DFT results

r2SCAN+rVV10 run on amorphous InGaZnO4 with 6.9 OH per nm², Zr atom (in Cl2HOZr; bonded to O and 2 Cl, and to 2 O of the surface) of the adsorbed product of the step O-ZrCl3* + H2O → O-ZrCl2(OH)* + HCl (earlier: ZrCl4 binds at O-H and loses Cl as HCl), coverage 0.86 per nm² (remark: one small patch, and a learned potential made the glass; the surface is metastable, as it has a lower form; the product may have lower forms) finished: bond length Zr-O = 2.14 Å, shortest bond length Zr-Cl = 2.36 Å, longest bond length Zr-Cl = 2.47 Å, shortest bond length Zr-O (to the surface) = 1.95 Å, longest bond length Zr-O (to the surface) = 2.06 Å, height above the adsorbate-free surface's top heavy atom = 0.9 Å